| Formula | Symmetry | Case | Theory | Remark | Result |
|---|---|---|---|---|---|
| zinc blende gallium(III) arsenide | - | Ga<sub>As</sub>-Si<sub>As</sub> pair, charge 0, spin 1/2, about C1 symmetry, nucleus: Ga with 3 Ga at 2.39 to 2.52 Å, part of the defect and with the most spin | hybrid DFT (HSE06) | sensitive to the k-mesh; rough, as it's sensitive to the k-mesh; the isotropic part lacks core polarization | ⁶⁹Ga principal hyperfine coupling constant (smallest in magnitude) 51.9 MHz; intermediate-magnitude principal value of the ⁶⁹Ga hyperfine tensor -177 MHz; largest-magnitude principal value of the ⁶⁹Ga hyperfine tensor -199 MHz |
| AlN(10-10) passivated with one NH<sub>2</sub> group per top-layer Al and one H atom per top-layer N | - | reaction N-AlMe2* + H → N-AlMe(CH2)* + H2 (hydrogen abstraction by a radical; following N-H* + AlMe3 → N-AlMe2* + CH4; the grafted Al is bonded to one N and one NH2 of the surface), in-plane supercell area of 0.93 nm² | transition-state theory on rev-vdW-DF2//r2SCAN+rVV10 | not checked against measurements | log10 of the rate constant (s⁻¹) for reaction from the adsorbed state at 100 °C 10.7; log10 of the rate constant (s⁻¹) for reaction from the adsorbed state at 200 °C 11.3; log10 of the rate constant (s⁻¹) for reaction from the adsorbed state at 300 °C 11.6; log10 of the rate constant (s⁻¹) for reaction from the adsorbed state at 400 °C 11.9 |
| phosphosilicate glass with one P to eight Si (modelled as Si32P4O74) | - | reaction Si-O + H2S → Si-SH + H-O of one molecule with one Si-O bond, at one 1.62 Å bond picked as typical, with the attacked Si bonded to 4 O, and the leaving O to 2 Si at an angle of 141° to the bond, in the product | r2SCAN+rVV10 | the glass is a bond-switching model; other bonds change too | separation between the Si under attack and the departing O 3.63 Å; Si–S_mol distance at the attacked Si 2.21 Å; distance between the S of the molecule and the transferred H 4.02 Å; r(leaving O···transferred H) 0.97 Å |
| interstitial H near the interface of HfO2/SiO2 on Si(110) | - | 3.4 Å into the Si from interface 1, the upper (110) face of Si against SiO2, bonded to 2 Si at charge +1, bonded to 1 Si at charge -1 | TASK | one site in one model; its depth differs with its charge; the same calculation in HSE06 missed its lab check | U_eff = E(q+1) + E(q−1) − 2E(q) at q = 0 0.07 eV |
| amorphous indium gallium zinc oxide with an atomic ratio of In:Ga:Zn = 3:2:1 | - | O atom (bonded to 3 Ga; 3.07 Å from the defect) at an O vacancy (charge 0; the missing O was bonded to 1 In, 1 Ga and 1 Zn; nearest metals Zn at 2.1 Å, In at 2.3 Å, Ga at 2.5 Å, Ga at 2.6 Å and Zn at 3.2 Å) | LAK on r2SCAN geometries | such values missed their lab check; a learned potential made the glass | ¹⁷O quadrupole coupling C_Q (eQV_zz/h) 5.32 MHz |
| vapor-phase ligand metathesis of TiI₄ with GeH₄ giving TiHI₃ and GeH₃I | - | - | transition-state theory with Eckart tunneling on ωB97M-V//ωB97X-D3(BJ) | not checked against measurements | log10(k<sub>∞</sub>/cm³ molecule⁻¹ s⁻¹) at 100 °C -30.5; log10(k<sub>∞</sub>/cm³ molecule⁻¹ s⁻¹) at 200 °C -26.7; log10(k<sub>∞</sub>/cm³ molecule⁻¹ s⁻¹) at 300 °C -24.2; log10(k<sub>∞</sub>/cm³ molecule⁻¹ s⁻¹) at 400 °C -22.4 |
| a 6-atom Zn cluster on monolayer 1T-HfS2 | - | unreacted with the surface | DFT-PBEsol | the same calculation in r2SCAN+rVV10 missed its lab check; a larger cell may hold a lower, longer shape | relative energy of the upright or heaped isomer with respect to the flat-lying isomer 0.29 eV |
| amorphous Ga-Zn oxide (Ga:Zn = 1:2) | - | O atom (bonded to 1 Ga and 3 Zn; 3.28 Å from the defect) at an O vacancy (charge +2; the missing O was bonded to 4 Zn; nearest metals Zn at 2.2 Å, Zn at 2.6 Å, Zn at 2.8 Å, Ga at 3.1 Å and Zn at 3.3 Å) | DFT (r2SCAN) | not checked against measurements; a learned potential made the glass; includes a lasting rearrangement of the glass; without the cell's charged background, about 0.2 eV higher per unit of positive charge; with the core hole its sign may differ | ΔE<sub>B</sub>(O 1s, initial state) with respect to the pristine-film O average 0.08 eV; initial-state O 1s core-level binding energy shift relative to the same atom in the defect-free structure -0.47 eV |
| zinc blende GaN with Mg on 4.17% of the cation sites and Sn on 4.17% of the cation sites | - | stress-free, one quasi-random Ga44Mg2Sn2N48 cell | DFT-PBEsol | not checked against measurements | cell length a 4.525 Å |
| gaseous ZrCpCl | - | name: chloro(cyclopentadienyl)zirconium | binary-encounter-Bethe (BEB) theory on G0W0 levels//ωB97X-D3(BJ) | not checked against measurements | maximum total electron ionization cross section σ<sub>max</sub> 21.3 Å²; incident electron energy at maximum ionization cross section 66 eV |
| monoclinic zirconium oxide | - | N<sub>O</sub>-Nb<sub>Zr</sub> pair, charge -1, spin 1/2, on the O site with 4 Zr at a mean 2.21 Å, about C1 symmetry, nucleus: Zr with 6 O at 2.07 to 2.31 Å and 1 N at 2.19 Å, 3.34 Å from the atom with the most spin | DD-PBE0 on HSE06 geometries | hardly checked against measurements for such a metal; the isotropic part is numerically unsure by about 3 MHz; the isotropic part lacks core polarization | ⁹¹Zr isotropic hyperfine coupling constant -4.64 MHz |
| the first transition state in the aqueous cleavage of the Zr-O bond of ZrF3-OSi(OH)3 (a cluster model of a silicate of Zr) by F⁻ | - | 3 further explicit waters, etchant at 1 mol/L, a path on which the metal first binds the new group; at this point: Zr-F forms | B3LYP-D4/C-PCM | - | Zr–O distance to the leaving group 2.013 Å; imag. freq. (abs. value) 108 cm⁻¹; incipient Zr–F bond length 2.854 Å; ∠(incoming group···central atom–leaving group) 76 ° |
| shorted capacitor of wurtzite Al0.67Sc0.33N (0001) on Al(111) and under Ru(0001) | - | 8 cation planes thick, ordered alloy with zigzag chains of the rarer cation, fcc Al and hcp Ru strained to fit the film, abrupt single-domain model, polarized toward the top interface, at the interface that the polarization points toward | r2SCAN+rVV10 | not checked against measurements; an electrode reconstructed | interfacial separation (outermost film cations to first electrode plane) 2.53 Å; interface-plane rumpling on the electrode side 0.19 Å; areal charge density σ of the nearer electrode half from Bader analysis -4.39 e/nm²; mean Bader charge on the outermost nitrogen atoms of the film -2.20 e; signed distance from the film's outermost cation plane to its outermost nitrogen atom (outward positive) -0.44 Å |
| Rh(hfac)(CO)<sub>2</sub>* → Rh(hfac)(CO)* + CO* on Rh(211) with 4.5 Si atoms nm⁻² preadsorbed | - | 1.78 nm² cell, hfac: hexafluoroacetylacetonate | rev-vdW-DF2 | this method missed its lab check on clean surfaces' barriers; DFT didn't follow the whole path; it binds differently on the clean surface | ΔE<sub>TS</sub> relative to the clean surface (gas-phase reference for both) 0.60 eV |
| the gas-phase dissociative electron attachment e⁻ + ZnH(NHtBu) → ZnH + NHtBu⁻ | - | - | CCSD(T)//ωB97X-D3(BJ) | not checked against measurements | reaction threshold energy from thermochemistry at 0 K 2.80 eV |
| the gas-phase ligand exchange SiH3I + AlH3 → SiH4 + AlH2I | - | - | r2SCAN-D4//ωB97X-D3(BJ) | not checked against measurements | enthalpy change from reactants to products at 298 K -78.4 kJ mol⁻¹ |
| the reaction Ru(C2H5)Cp(CO)2* + H* → Ru(C2H5)(CO)2* + CpH* on Ru(10-15) precovered with 11.8 H per nm² | - | 1.69 nm² cell | harmonic transition-state theory on rev-vdW-DF2 | this method missed its lab check on clean surfaces' barriers; only an estimate, as no saddle converged; may be too fast, as any rise to the separated fragments isn't counted | log10 of the site-normalized forward rate constant in s⁻¹ at unit coverages, 200 °C -12.9; log10 of the site-normalized forward rate constant in s⁻¹ at unit coverages, 300 °C -8.1; log10 of the site-normalized forward rate constant in s⁻¹ at unit coverages, 400 °C -4.7 |
| amorphous indium gallium zinc oxide with an atomic ratio of In:Ga:Zn = 3:1:2 | - | In atom (bonded to 6 O; to 5 O without the defect; 3.75 Å from the defect) at an O vacancy (charge 0; the missing O was bonded to 4 In; nearest metals In at 2.0 Å, In at 2.1 Å, In at 2.2 Å, In at 2.6 Å and Ga at 3.5 Å) | LAK on r2SCAN geometries | such values missed their lab check, which had only other elements; a learned potential made the glass; includes a lasting rearrangement of the glass | ¹¹⁵In C_Q -203 MHz |
| C/Ag(100) (single adatom) | - | - | DFT-PBEsol | not checked against measurements | E<sub>ads</sub> (vs. isolated atom, negative = bound) -4.916 eV |
| amorphous Ga-Zn oxide (Ga:Zn = 5:1) | - | O atom (of a hydroxyl; neighbours Ga at 1.96 Å (which has 4 O), Ga at 2.04 Å (5 O); H at 0.966 Å; 0.97 Å from the defect) at interstitial H (charge -1; as a hydroxyl; nearest metals Ga at 2.5 Å, Zn at 2.5 Å, Ga at 2.6 Å, Ga at 2.7 Å and Ga at 2.9 Å) | r2SCAN ΔSCF | a learned potential made the glass; metals trap two of the electrons; without the cell's charged background, about 0.2 eV higher per unit of positive charge | O 1s core-level shift (CLS) from the mean O binding energy in the pristine film 0.02 eV |
| titanium disilicide | Fddd, orthorhombic | unsupported (111) film with a thickness of 0.87 nm, made, a<b<c axis convention, 14 atomic layers, both sides ending in Si with the cut 0.28 Å above the next Si layer, ordered layer of adsorbed N (4.4 atoms/nm²) on the top surface, evaluated at 300 K for current along [1-10] | DFT (r2SCAN) | not checked against measurements | ballistic conductance per unit width 4.71 G₀/nm; area-specific ballistic conductance G<sub>bal</sub>/A 0.421 ×10¹⁵ S/m²; Sharvin conductance per unit area relative to the bulk value 0.676; bulk-normalized conductivity (CRTA, same τ as bulk) 0.322 |
| SiH<sub>3</sub>Cl* → SiH<sub>3</sub>* + Cl* elementary reaction on Si-terminated NiSi<sub>2</sub> ((111) facet) with an Cl precoverage of 9.5 per nm² | - | in-plane cell area 1.15 nm² | RPBE//rev-vdW-DF2 | the surface itself rearranges; the layer rearranges into a higher form than its reference, and a lower one may exist; it binds differently on the clean surface | ΔE<sub>TS</sub> relative to the clean surface (gas-phase reference for both) 3.42 eV |
| C2H5 adsorbed on Mo(110) precovered with 1.1 PhMe per nm² | - | in-plane cell area 1.75 nm² | rev-vdW-DF2 | this method missed its lab check on clean surfaces | energy of formation from CH<sub>4</sub>(g) and H<sub>2</sub>(g) 0.50 eV |
| silicon vacancy (V_Si) near the interface of SiO<sub>2</sub> with (110)-oriented Si<sub>0.75</sub>Ge<sub>0.25</sub> coherently strained to silicon | - | 0.8 Å from interface 2 toward the Si<sub>0.75</sub>Ge<sub>0.25</sub> interior, site neighbours 1 O + 3 Si, Fermi level at the valence-band edge of Si<sub>0.75</sub>Ge<sub>0.25</sub>, relative to elemental Si | DFT (r2SCAN) | one site in one model; includes a wider rearrangement of the stack; its rebonding leaves an atom further out short of a bond; not checked against measurements | ΔH<sub>f</sub> (q = +1) 3.31 eV |
| cubic Y2O3 | - | Mn on Y's site, on the Y site with 6 O neighbours at a mean 2.28 Å, net spin 4 μB at charge +2 and 3 μB at charge +1 | HISS + one-dimensional multiphonon theory with HSE06 coupling | the same atoms are lower as another defect; the carrier changes its orbital on the way; the host also self-traps holes; such values missed their lab check badly, and real capture can be far faster | direct NMP hole capture cross section, 300 K, charge state +1 4.6e-20 cm² |
| amorphous indium gallium zinc oxide with an atomic ratio of In:Ga:Zn = 1:1:4 | - | O atom (bonded to 1 In, 1 Ga and 2 Zn; 2.81 Å from the defect) at an O vacancy holding one H (charge +1; as H on metal; the missing O was bonded to 1 Ga and 2 Zn; nearest metals Ga at 1.8 Å, Zn at 2.1 Å, Zn at 2.8 Å, Zn at 3.2 Å and Zn at 3.3 Å) | HSE06 on r2SCAN geometries | such values missed their lab check; a learned potential made the glass | ¹⁷O quadrupole coupling C_Q (eQV_zz/h) 3.21 MHz |
| N(CH<sub>3</sub>)<sub>2</sub>-precovered (3.9 nm⁻²), Si-terminated NbSi<sub>2</sub>(10-12) with adsorbed SiHCl<sub>3</sub> | - | in-plane cell area 1.53 nm² | rev-vdW-DF2 | - | d_Cl–Si of the adsorbed species 2.05 Å; d_Si–H of the adsorbed species 1.48 Å |
| [Ni(NH<sub>3</sub>)<sub>5</sub>(H<sub>2</sub>O)]3+ in water | - | octahedral, spin multiplicity 2 | ωB97M-V/SMD//B3LYP-D4 with 12 explicit outer waters | - | Σq_IAO(outer H2O) 0.43 e |
| diamond (carbon) | - | B<sub>C</sub>-Ge<sub>C</sub> pair, q = 0, S = 1/2, approximately C_3v symmetry | PBEsol on HSE06 geometries | - | summed spin population Σρ(B) 0.24 electrons; summed spin population Σρ(C) 0.60 electrons; summed spin population Σρ(Ge) 0.16 electrons |
| N_O near the a-HfO<sub>2</sub>/a-In<sub>2</sub>O<sub>3</sub> interface | - | 5.5 Å deep in a-In<sub>2</sub>O<sub>3</sub>, measured from interface 1 | HISS | one site in one model; one charge is only metastable; the glass itself may hold the carrier; includes a wider rearrangement of the stack; an unsure charge correction; the same calculation in HSE06 missed its lab check | thermodynamic transition level ε(+5/+4) relative to the valence band maximum of amorphous In<sub>2</sub>O<sub>3</sub> 3.61 eV |
| a-InGaO (In:Ga = 1:5) | - | O atom (bonded to 1 In and 2 Ga; 2.38 Å from the defect) at an O vacancy holding one H (charge -1; as H on metal; the missing O was bonded to 1 In and 2 Ga; nearest metals Ga at 1.7 Å, In at 1.8 Å, Ga at 2.2 Å, Ga at 3.2 Å and Ga at 3.3 Å) | DFT (r2SCAN) | such values missed their lab check; a learned potential made the glass; metals trap two of the electrons, and in HSE06 such forms are almost never as stable as charge +1 | ¹⁷O quadrupole coupling C_Q (eQV_zz/h) 5.09 MHz; EFG asymmetry parameter η 0.63 |
| diffusion of the Ti vacancy along the Σ3 (111)[1-10] symmetric tilt grain boundary in rock-salt TiN | - | - | DFT-PBEsol | not checked against measurements | E<sub>segr</sub> vs the same defect in bulk TiN (<0 = bound) 0.07 eV |